YScInN3, (010) film, about 7 Å thick (on the ordered crystal's own axes), with Ga for the outermost Y by WC -> VBM depth below vacuum 4.6 eV
VWTa₂Ge₂Si₆ (I4mm) by PW91 (remark: doubtful: it includes the strain energy of another functional's geometry) -> E_mix (ref. WTaGeSi₃ and VTaGeSi₃, both P4mm) -7.465 meV/atom
bismuth oxyselenide (I4/mmm) by PBE0 -> calculated largest gap near EF 1.661 eV, calculated occupied-unoccupied gap 1.661 eV
InGa₃Te₄ (P3m1), Zn(Ga) defect (site 1 of 3), 1 in every 12 substituted by PBE+D3(BJ) (remark: doubtful) -> total magnetic moment per cell 0.490 μ_B, max. atomic spin moment ms 0.016 μ_B
Nb₄C₃N (P6̄m2) by GGA-PBE -> density of states within about 0.4 eV of the Fermi energy 0.650 states/eV per atom
wurtzite SiGe (P63mc) by PET-OMat-S (machine-learned potential) -> volume per atom 22 Å³ per atom
B4P2AsSb (Pmm2) by r²SCAN -> length of lattice vector a 3.368 Å, b 6.745 Å, unit-cell parameter c 4.794 Å, crystallographic density Dx 4.603 g/cm³, mean nearest-neighbour (NN) spacing 2.031 Å, average distance from Sb to its 4 nearest neighbors 2.210 Å
CuAg₃Br₄ (P4̄3m) by PET-MAD-S 1.6+D3(BJ) (machine-learned potential) -> volume per atom 28 Å³ per atom
ZrTiSi₄ (Amm2), V(Si)× defect (site 4 of 4), 54-atom simulation cell, with respect to the elemental phases by GGA-PBEsol -> formation energy E_f 1.7 eV
iron monosulfide (P4/nmm), freestanding sheet, 1L nanosheet by LDA -> density of states within about 0.2 eV of the Fermi energy 0.538 states/eV per atom
Ge5CP6, sheet by GGA-PBE -> VBM depth below vacuum 5.5 eV
TaGe2Sb (R3m), (11-20) surface, 5.5 Å film by GGA-PBEsol -> density of states within about 0.2 eV of the Fermi energy 0.599 states/eV per atom
wurtzite CdS (P63mc), (10-10) surface, 7.3 Å film by HSE06@PBE -> conduction band minimum below the vacuum level 4.1 eV; vs observed: CdS (P63mc): electron affinity = 4.5 eV (approximate value)
TiNbB₂ (010) surface (Amm2), slab thickness = 4.9 Å by LDA -> calculated Eg 0.0 eV
GaAlP₂ (Pmn2₁), V(Ga)× defect, 32-site supercell by GGA-PBE -> average outward displacement of the defect's nearest neighbors -0.062 Å, largest displacement of a host atom 0.073 Å
α-quartz GeO2 (P3121), (0001) surface, 5.8 Å film by GGA-PBE -> surface formation energy 1.6 J m⁻²
2H-TaS2 (P63/mmc), sheet, 1 layer by LDA -> cleavage energy Ecl 0.3 J m⁻²
copper (111) surface, slab thickness = 10.3 Å by RPBE -> density of states within about 0.2 eV of the Fermi energy 0.312 states/eV per atom
TiIrO4 (Cmmm) by GGA-PBE -> heat of formation -1.8 eV per atom
W₃MoSi₈ (010) surface (Cmmm), slab thickness = 3.9 Å by GGA-PBE -> surface formation energy 2.3 J m⁻²
Ca3NSb (Pm-3m), Se substituting for Sb, 1 in 7 by GGA-PBEsol -> length of lattice vector a 4.797 Å, ⟨dNN⟩ (dopant site, 12-fold coordination) 3.411 Å, ΔV_atom/V_atom -0.822 %
β-Li3PO4 (Pmn21) by PBE+U -> harmonic mean of the directional hole effective masses 3.211 m_0
eta-Fe₅Si₃, Co(Fe) defect (8-fold site), 1 in every 20 substituted by GGA-PBEsol -> length of lattice vector a 6.614 Å, unit-cell parameter c 4.624 Å, ⟨dNN⟩ (dopant site, 8-fold coordination) 2.334 Å, ΔV_atom/V_atom -0.109 %
A-type lanthanum sesquioxide (0001) surface, slab thickness = 12.4 Å by GGA-PBE -> calculated Eg 4.0 eV; vs observed: bulk La2O3 (P-3m1): band gap = 5.4 eV